| Formula | System | Method | Remark | Result |
|---|---|---|---|---|
| 2H-phase MoTe2 (P63/mmc) with 3.12% V-for-Mo substitution (dopant concentration 4.1×10²⁰ cm⁻³) | bulk layered crystal, periodic array of neutral dopants, at the undoped r2SCAN+rVV10 lattice, no spin-orbit coupling | TASK on r2SCAN+rVV10 geometries | the same calculation in HSE06 missed its lab check | theoretical band-gap change ΔEg for jellium hole doping of the pure host to the same carrier concentration 0.002 eV |
| GaSb (F-43m) with S replacing 1.56% of the Sb atoms (2.7×10²⁰ cm⁻³) | periodic array of neutral dopants, at the undoped r2SCAN+rVV10 lattice, no spin-orbit coupling | DFT (r2SCAN) | the same calculation in HSE06 missed its lab check | theoretical ΔEg (undoped host, same electron density, jellium background) 0.000 eV |